Simulation summary

1. polar orthorhombic (Pca21) ZrO₂ with Sr on 6.25% of the cation sites and Mo on 6.25% of the cation sites, stress-free, single Zr₂₈Sr₂Mo₂O₆₄ special quasirandom structure, collective polarization reversal through the Pbcm intermediate with oxygen crossing the cation planes: HSE06 on r2SCAN+rVV10 geometries (remark: not checked against measurements) polarization reversal barrier 138.9 meV per formula unit